Computed values

formula & symmetry & functional & a [Å] & c [Å] & mass density [g/cm³] & mean nearest-neighbor separation [Å] \\
\hline
Al3B2P3As2 & R3m, No. 160 & r²SCAN & 3.669 & 45.77 & 3.224 & 2.182 \\